Simulation summary

Q: What does PET-MAD-S 1.6 (machine-learned potential) give for Cd1 Pb1 Se1 Te1 (P3m1)?
A: The lowest optical phonon at the zone centre (negative if imaginary) is 19.67 cm⁻¹.

Task: estimate the HSE06@PBE result for a sheet of MoSe2.
Answer: computed smallest direct gap 2.128 eV